DFT results

K2SbNbO6 [P4/mmm]; SevenNet-0 (machine-learned potential) (remark: without LO-TO splitting); highest zone-center phonon: 759 cm⁻¹